reaction Ru(CH2CHCH2)2(cod)* → Ru(CH2CHCH2)(cod)* + CH2CHCH2* on Ru(0001) precovered with 7.5 NH per nm², 1.59 nm² cell, cod: 1,5-cyclooctadiene; rev-vdW-DF2 (remark: this method missed its lab check on clean surfaces' barriers; the layer has a lower arrangement that the search missed); activation barrier from the adsorbed reactant 1.32 eV; energy of the transition state relative to the gas-phase reactant 0.51 eV
BH3* → BH2* + H* on Cp-precovered Mo(110) (2.3 Cp/nm²), simulation cell of 1.75 nm² in the surface plane; optB88-vdW//rev-vdW-DF2 (remark: the same calculation in rev-vdW-DF2 missed its lab check on clean surfaces' barriers; the barrier may be too high, as the path starts above the reactants' lowest state); activation barrier from the adsorbed reactant 0.56 eV; reverse activation barrier from the separately adsorbed products 0.58 eV
the reaction (CH3)2NNH2* → CH3N(CH2)NH2* + H* on Ir(111) precovered with 1.9 (MeCp) per nm², 1.61 nm² cell; rev-vdW-DF2 (remark: this method missed its lab check on clean surfaces' barriers); activation barrier from the adsorbed reactant 0.81 eV
reaction Rh(MeCp)* → Rh(cyclo[C(CH2)CHCHCHCH])* + H* on Rh(100); RPBE//rev-vdW-DF2 (remark: a ligand is bound by another atom than usual; an adsorbate's ring lies on the surface, and has nearly left its metal; the barrier may be too low, as DFT didn't follow the whole path); activation barrier from the adsorbed reactant 0.55 eV